Calculated properties

At the RS-DDH+SOC level, InB4PAs4 (I-4, No. 82) shows a calculated band gap of 1.61 eV. At the DFT (LDA) level, WO3 (P-421m) (+1.5% biaxial strain in the (001) plane) shows a calculated smallest direct gap of 1.562 eV. In experiments on unstrained WO3 (P21/c), the smallest direct gap is 3.5 eV (direct optical gap, photoelectrochemical). According to DFT-HSE06, gallium(II) oxide (GaO) (I4/mmm, No. 139) has a calculated smallest direct gap of 2.822 eV. At the DFT-PBEsol level, Ga2Na2TeSe3 (C2, No. 5) shows a bulk modulus of 27 GPa.